Relaxed structures from a DFT study of an extra Ar atom in amorphous TaN

They can include metastable forms, forms that only their symmetry keeps from distorting, and reference structures, such as a clean host or a free molecule. Many lattices were held, and may come from another functional. Learned potentials proposed many of the starting structures, and made any amorphous part.

A cell of the glass with one added Ar atom (1 Ar, 56 N and 56 Ta atoms), relaxed in r2SCAN:
113
Lattice="10.9836 0.1176 -0.1858 0.1194 11.182 0.0872 -0.1883 0.0863 11.0105" pbc="T T T"
Ta 9.293 3.462 -0.067
Ta 7.067 5.668 0.247
N 1.485 9.742 0.184
Ta 4.498 10.969 0.226
N 8.417 10.083 0.383
N 2.238 5.872 0.483
N 10.124 1.525 0.62
Ta 1.145 0.55 0.665
Ta 4.213 5.033 0.791
N 9.592 6.291 0.779
N 5.643 1.386 0.894
Ta 1.323 3.934 1.191
Ta 8.6 8.108 1.274
Ta 3.487 2.012 1.389
N 8.149 4.165 1.444
Ta 5.181 7.84 1.387
N 10.598 8.8 1.473
Ta 0.583 6.818 1.57
N 5.728 9.805 1.558
Ta 6.393 3.181 1.699
Ta 9.876 10.712 1.711
Ta 7.028 0.11 1.847
N 3.055 11.111 1.912
N 6.988 6.974 2.023
N 1.476 2.116 2.191
Ta 1.619 9.335 2.254
N 4.491 3.572 2.389
N 4.132 6.293 2.491
Ta 9.638 5.188 2.593
Ta 10.46 2.152 2.672
N 0.974 5.007 2.844
N 8.839 0.85 2.917
N 8.379 9.495 3.04
Ta 4.608 10.317 3.183
Ta 6.039 5.753 3.287
Ta 3.077 4.576 3.431
N 1.4 7.692 3.44
N 6.073 0.457 3.629
Ta 2.106 0.77 3.714
N 6.613 3.708 3.753
N 9.367 3.422 3.902
Ta 4.88 2.182 4.037
Ta 3.573 7.67 3.982
N 2.675 9.745 4.061
Ta 7.707 1.93 4.225
Ta 8.505 7.799 4.218
N 0.194 1.17 4.603
Ta 0.79 6.094 4.577
N 9.671 6.078 4.606
Ta 9.723 10.774 4.593
N 2.938 2.863 4.676
N 5.187 9.066 4.708
N 6.954 6.64 4.855
Ta 8.102 4.712 5.012
N 2.889 5.788 5.097
Ta 1.01 8.848 5.33
N 9.876 8.79 5.258
Ta 6.672 10.541 5.43
N 0.494 4.338 5.628
Ta 10.326 2.778 5.722
Ar 5.32 4.654 5.913
Ta 3.543 9.849 5.958
Ta 3.278 1.499 6.338
Ta 2.321 4.015 6.331
Ta 6.065 7.91 6.258
Ta 0.78 0.171 6.402
N 0.937 7.057 6.439
N 5.121 11.228 6.526
Ta 10.204 5.57 6.72
Ta 8.481 0.642 6.837
Ta 6.004 1.801 6.874
Ta 3.053 7.028 6.864
N 1.312 2.271 7.01
N 8.132 5.33 6.991
Ta 9.002 9.029 7.146
N 4.363 8.649 7.41
N 0.433 9.613 7.507
N 2.685 11.019 7.544
N 9.739 1.983 7.649
N 3.389 4.823 7.855
N 5.733 6.54 7.87
Ta 8.288 3.533 7.961
N 9.7 7.225 8
N 6.238 3.399 8.166
N 4.292 1.739 8.318
N 0.63 5.278 8.375
Ta 0.732 7.803 8.387
Ta 7.676 6.766 8.527
Ta 4.561 10.651 8.519
Ta 0.152 3.178 8.665
N 8.958 10.498 8.687
Ta 5.131 4.899 8.875
N 2.729 7.115 8.941
Ta 1.659 10.376 9.221
Ta 4.85 7.792 9.38
Ta 2.713 1.937 9.537
Ta 9.736 0.994 9.637
N 0.765 1.205 9.616
Ta 2.191 5.04 9.588
Ta 7.285 9.618 9.633
N 8.188 5.001 9.701
Ta 6.045 2.057 9.795
Ta 10.091 6.009 9.76
N 7.971 2.134 9.91
N 3.566 9.497 9.886
N 6.011 11.15 9.889
Ta 10.282 9.443 10.314
N 0.288 7.481 10.45
N -0.016 4.08 10.538
N 6.743 7.797 10.504
N 5.644 4.038 10.74
Ta 2.342 8.058 10.773
N 2.857 3.496 10.872

A cell of the glass after its guest was taken out (56 N and 56 Ta atoms), relaxed in r2SCAN:
112
Lattice="10.9836 0.1176 -0.1858 0.1194 11.182 0.0872 -0.1883 0.0863 11.0105" pbc="T T T"
Ta 9.258 3.448 -0.053
Ta 7.056 5.661 0.248
N 1.481 9.743 0.191
Ta 4.509 10.972 0.237
N 2.245 5.867 0.449
N 8.425 10.07 0.387
N 10.109 1.523 0.614
Ta 1.14 0.557 0.664
Ta 4.228 5.032 0.764
N 9.589 6.293 0.805
N 5.674 1.39 0.893
Ta 1.333 3.95 1.17
Ta 8.594 8.094 1.306
Ta 3.501 2.03 1.365
Ta 5.188 7.826 1.392
N 8.139 4.171 1.459
N 10.591 8.798 1.491
Ta 0.587 6.818 1.58
N 5.726 9.799 1.571
Ta 6.391 3.173 1.719
Ta 9.877 10.717 1.713
N 3.048 11.134 1.912
N 6.969 6.958 2.049
Ta 7.151 11.262 1.966
N 1.475 2.131 2.163
Ta 1.618 9.331 2.254
N 4.517 3.588 2.378
N 4.133 6.314 2.477
Ta 9.63 5.188 2.615
Ta 10.467 2.15 2.671
N 0.967 4.997 2.839
N 8.845 0.847 2.927
N 8.349 9.493 3.074
Ta 4.595 10.356 3.192
Ta 6.005 5.686 3.32
Ta 3.136 4.601 3.43
N 1.399 7.693 3.454
N 6.039 0.513 3.628
Ta 2.125 0.828 3.716
N 6.609 3.721 3.829
N 9.373 3.418 3.916
Ta 3.565 7.675 3.996
Ta 4.848 2.291 4.111
N 2.664 9.75 4.068
Ta 7.703 1.938 4.211
Ta 8.472 7.779 4.245
N 0.196 1.162 4.607
N 2.814 2.731 4.604
Ta 0.781 6.073 4.566
N 9.665 6.071 4.622
Ta 9.718 10.758 4.594
N 5.188 9.058 4.677
N 6.909 6.548 4.887
Ta 8.101 4.698 5.05
N 2.906 5.811 5.083
Ta 1.01 8.844 5.342
N 9.865 8.765 5.254
Ta 6.657 10.547 5.405
Ta 10.356 2.783 5.728
N 0.532 4.343 5.659
Ta 3.549 9.865 5.952
Ta 2.414 4.008 6.236
Ta 6.036 7.885 6.215
Ta 3.275 1.499 6.346
Ta 0.778 0.168 6.412
N 0.96 7.05 6.444
N 5.137 11.227 6.548
Ta 10.227 5.571 6.739
Ta 8.49 0.651 6.796
Ta 5.994 1.83 6.85
Ta 3.084 7.002 6.864
N 1.361 2.295 7.042
N 8.156 5.327 7.01
Ta 9 9.027 7.151
N 4.367 8.647 7.407
N 0.437 9.601 7.51
N 9.771 1.967 7.635
N 2.682 11.02 7.56
N 3.412 4.873 7.76
N 5.739 6.524 7.812
Ta 8.303 3.514 7.955
N 9.701 7.225 8.023
N 6.245 3.43 8.094
N 4.306 1.759 8.321
N 0.623 5.3 8.433
Ta 0.728 7.786 8.399
Ta 7.671 6.757 8.515
Ta 4.558 10.648 8.53
Ta 0.16 3.187 8.681
N 8.938 10.498 8.681
Ta 5.141 4.898 8.794
N 2.739 7.13 8.936
Ta 1.646 10.367 9.226
Ta 4.85 7.782 9.366
Ta 2.695 1.944 9.511
Ta 9.724 0.991 9.622
N 0.752 1.201 9.619
Ta 2.253 5.05 9.55
N 8.191 5.013 9.707
Ta 7.285 9.615 9.653
Ta 6.019 2.079 9.784
Ta 10.092 6.001 9.785
N 7.952 2.143 9.883
N 3.57 9.501 9.904
N 6.022 11.164 9.866
Ta 10.273 9.437 10.326
N 0.282 7.483 10.465
N 6.738 7.788 10.511
N -0.068 4.061 10.566
N 5.649 4.041 10.712
Ta 2.345 8.058 10.776
N 2.865 3.503 10.852

A cell of the glass after its guest was taken out (56 N and 56 Ta atoms), relaxed in r2SCAN:
112
Lattice="10.9836 0.1176 -0.1858 0.1194 11.182 0.0872 -0.1883 0.0863 11.0105" pbc="T T T"
Ta 9.215 3.405 0.004
N 1.5 9.713 0.224
Ta 4.587 10.972 0.187
Ta 7.035 5.604 0.282
N 2.223 5.821 0.387
N 8.454 10.059 0.396
N 10.128 1.5 0.648
Ta 1.159 0.551 0.683
Ta 4.211 5.02 0.755
N 5.715 1.324 0.911
N 9.607 6.239 0.861
Ta 1.343 3.961 1.091
Ta 3.525 1.983 1.288
Ta 8.585 8.058 1.308
Ta 5.23 7.763 1.369
N 8.114 4.134 1.495
N 10.573 8.767 1.497
N 5.742 9.728 1.549
Ta 0.579 6.787 1.61
Ta 6.348 3.137 1.687
Ta 9.908 10.698 1.734
N 3.057 11.122 1.909
Ta 7.199 11.121 2.024
N 7 6.887 2.097
N 1.503 2.16 2.153
Ta 1.578 9.33 2.279
N 4.459 3.569 2.359
N 4.159 6.312 2.534
Ta 10.467 2.16 2.717
Ta 9.575 5.141 2.678
N 0.92 4.968 2.828
N 8.891 0.822 2.943
N 8.327 9.466 3.06
Ta 4.596 10.341 3.159
Ta 6.004 5.585 3.321
Ta 3.055 4.586 3.421
N 1.365 7.7 3.496
N 6.019 0.513 3.608
Ta 2.158 0.856 3.7
N 6.559 3.64 3.824
N 9.302 3.406 3.967
Ta 3.503 7.707 4.014
Ta 4.841 2.238 4.058
N 2.629 9.788 4.08
Ta 7.692 1.885 4.169
Ta 8.397 7.728 4.253
N 0.227 1.16 4.622
N 2.845 2.807 4.625
Ta 0.668 6.079 4.555
N 9.546 6.049 4.657
N 5.16 9.06 4.705
Ta 9.725 10.751 4.657
N 6.787 6.566 4.907
N 2.824 5.81 5.026
Ta 7.925 4.625 5.257
N 9.818 8.743 5.29
Ta 0.984 8.861 5.389
Ta 6.572 10.631 5.479
N 0.431 4.357 5.652
Ta 10.286 2.744 5.768
Ta 3.598 10.003 5.916
Ta 2.285 4.018 6.26
Ta 6.034 7.912 6.297
Ta 0.864 0.198 6.434
Ta 3.305 1.567 6.362
N 0.962 7.027 6.454
N 4.992 0.168 6.566
N 6.381 3.99 6.722
Ta 10.257 5.587 6.814
Ta 3.098 6.955 6.839
Ta 8.526 0.636 6.889
Ta 6.011 2.068 6.866
N 1.261 2.265 6.981
N 8.28 5.486 7.074
Ta 8.777 8.991 7.079
N 4.287 8.651 7.377
N 3.476 4.963 7.544
N 0.75 9.548 7.532
N 9.699 2.072 7.75
N 5.75 6.505 7.825
N 2.785 11.263 7.785
Ta 8.196 3.57 8.024
N 9.691 7.322 8.093
N 4.513 2.432 8.343
Ta 0.736 7.753 8.437
Ta 4.664 10.45 8.54
Ta 5.345 4.611 8.552
N 0.612 5.389 8.622
Ta 7.649 6.739 8.559
Ta 0.223 3.216 8.659
N 8.944 10.453 8.684
N 2.751 7.117 8.901
Ta 1.655 10.351 9.278
Ta 2.824 1.855 9.438
Ta 2.48 4.986 9.384
Ta 4.79 7.659 9.357
Ta 9.773 0.977 9.633
N 0.797 1.258 9.675
N 8.163 4.978 9.744
Ta 7.301 9.536 9.685
N 6.115 11.14 9.734
Ta 10.061 5.991 9.833
Ta 6.037 2.05 9.866
N 7.989 2.164 9.863
N 3.571 9.438 9.943
Ta 10.275 9.424 10.343
N 10.828 4.119 10.415
N 0.274 7.473 10.505
N 6.682 7.744 10.585
N 5.664 4.034 10.66
N 2.877 3.502 10.809
Ta 2.333 7.991 10.804

A cell of the glass after its guest was taken out (56 N and 56 Ta atoms), relaxed in r2SCAN:
112
Lattice="10.9836 0.1176 -0.1858 0.1194 11.182 0.0872 -0.1883 0.0863 11.0105" pbc="T T T"
Ta 9.243 3.378 -0.062
Ta 7.081 5.667 0.228
N 1.487 9.75 0.189
Ta 4.523 11.026 0.261
N 8.418 10.084 0.363
N 2.224 5.822 0.511
N 10.136 1.519 0.591
Ta 1.19 0.591 0.669
Ta 4.237 5.082 0.812
N 9.494 6.325 0.779
N 5.616 1.381 0.86
Ta 1.236 4.036 1.155
Ta 5.301 7.869 1.286
Ta 8.559 8.119 1.317
Ta 3.53 2.119 1.422
N 8.106 4.127 1.404
Ta 0.533 6.869 1.516
N 10.543 8.833 1.493
Ta 6.336 3.125 1.592
N 5.725 9.808 1.568
Ta 9.904 10.777 1.652
N 3.042 11.191 1.894
N 7.012 6.943 2.067
Ta 7.173 11.138 2.101
N 1.496 2.25 2.174
Ta 1.581 9.34 2.25
N 4.479 3.771 2.427
N 4.273 6.523 2.386
Ta 9.434 5.194 2.582
Ta 10.481 2.178 2.655
N 0.561 5.113 2.744
N 8.89 0.849 2.9
Ta 5.937 5.471 3.207
N 8.141 9.542 3.24
Ta 4.562 10.432 3.189
N 1.402 7.662 3.423
N 5.915 0.678 3.617
Ta 2.106 0.862 3.707
N 6.643 3.594 3.678
N 9.334 3.409 3.885
Ta 3.573 7.649 3.918
N 2.614 9.76 4.031
Ta 4.768 2.512 4.114
Ta 7.692 1.899 4.159
Ta 8.328 7.724 4.287
N 0.19 1.147 4.607
Ta 1.026 5.969 4.553
N 9.584 6.052 4.589
N 5.148 9.04 4.627
Ta 9.7 10.746 4.573
N 2.782 2.551 4.686
N 6.717 6.451 4.936
Ta 8.002 4.656 5.024
N 3.01 5.783 4.987
N 9.81 8.73 5.204
Ta 0.948 8.82 5.296
Ta 6.693 10.52 5.266
N 0.491 4.306 5.575
Ta 10.327 2.75 5.686
Ta 4.864 5.477 5.896
Ta 3.527 9.902 5.869
Ta 2.393 3.911 6.079
Ta 5.989 7.989 6.252
Ta 0.75 0.122 6.419
Ta 3.286 1.409 6.398
N 0.861 7.008 6.371
N 5.181 11.178 6.535
Ta 10.201 5.58 6.65
Ta 8.478 0.607 6.794
Ta 5.984 1.834 6.779
Ta 2.977 7.116 6.841
N 1.361 2.259 7.035
N 8.149 5.293 6.989
Ta 9.008 8.998 7.11
N 4.295 8.671 7.391
N 3.507 4.896 7.516
N 0.408 9.55 7.506
N 9.782 1.936 7.607
N 2.658 10.943 7.555
N 5.736 6.411 7.713
Ta 8.335 3.487 7.94
N 9.662 7.179 8.035
N 6.26 3.39 8.068
N 4.313 1.716 8.299
N 0.614 5.278 8.436
Ta 0.671 7.729 8.387
Ta 7.623 6.695 8.484
Ta 4.539 10.611 8.513
Ta 0.21 3.184 8.627
N 8.934 10.475 8.665
Ta 5.155 4.848 8.89
N 2.706 7.118 8.913
Ta 1.627 10.365 9.231
Ta 4.816 7.707 9.294
Ta 2.738 2.001 9.533
Ta 2.422 5.013 9.476
Ta 9.771 0.966 9.596
N 0.8 1.232 9.631
Ta 7.276 9.586 9.619
Ta 6.051 2.028 9.746
N 8.236 4.987 9.676
N 7.988 2.09 9.806
Ta 10.117 5.92 9.78
N 6.021 11.129 9.832
N 3.591 9.481 9.933
Ta 10.25 9.436 10.307
N 0.274 7.47 10.456
N 6.679 7.813 10.531
N -0.081 3.975 10.553
N 5.667 4.029 10.721
Ta 2.342 8.06 10.763
N 2.866 3.558 10.919
